Simulation summary

[r2SCAN] L10 MnPd(001) surface, outermost layer half a plane of Mn, subsurface Pd: moment within spheres of topmost atoms (Mn) = 4.28 μB
[r2SCAN] Ga4ScV2(100) surface [I4/mmm], outermost layer 2 Ga, subsurface ScV2: moment within spheres of topmost atoms (V) = 1.79 μB
[r2SCAN] Cu2MnSe4Si(110) surface [Pmn2_1], outermost layer MnSe, subsurface CuSe: moment within spheres of topmost atoms (Mn) = 4.24 μB
[r2SCAN] Li4NpO5(110) surface [I4/m], outermost layer Li, subsurface O and Li: moment within spheres of topmost atoms (Np) = 0.95 μB
[r2SCAN] AuF6Pt(100) surface [P-1], outermost layer half a plane of AuF2, subsurface F: moment within spheres of topmost atoms (Au) = 0.54 μB
[r2SCAN] Sr4Ir6O19 [I23], (100) surface, ending in 2 O over IrO2: moment within spheres of topmost atoms (Ir) = 0.22 μB
[r2SCAN] Mg2O9V4(110) surface [C2/c], outermost layer half a plane of Mg2O3, subsurface V2O3: moment within spheres of topmost atoms (V) = 0.93 μB
[r2SCAN] FeNiP(10-10) surface [P-62m], outermost layer Fe, subsurface P: moment within spheres of topmost atoms (Fe) = 2.63 μB
[r2SCAN+U] MnO6PdTe(0001) surface [P-31c], outermost layer half a plane of Mn, subsurface 3 O: moment within spheres of topmost atoms (Mn) = 3.97 μB
[r2SCAN] Co4Fe3Si(114) surface [I4/mmm], outermost layer Co4Fe3Si, subsurface Co4Fe3Si: moment within spheres of topmost atoms (Co) = 1.74 μB, moment within spheres of topmost atoms (Fe) = 3.15 μB
[r2SCAN+U] NiPdF6 [R-3], (10-11) surface, ending in half a plane of Ni over F: moment within spheres of topmost atoms (Ni) = 1.70 μB
[r2SCAN] Cu2F5Ni(100) surface [Cmcm], outermost layer Cu2F5Ni, subsurface Cu2F5Ni: moment within spheres of topmost atoms (Cu) = 0.37 μB, moment within spheres of topmost atoms (Ni) = 1.66 μB